DFT results

r2SCAN+D3(BJ)-ATM predicts that the (10-10) surface of LaYO2 in R-3m (11.0 Å film) has a workfunction of 2.63 eV.

r²SCAN predicts that a neutral Ba-on-Sr antisite in BaSrBiAt in R3m (28-atom cell, from the pure elements) has an E_f of -0.21 eV.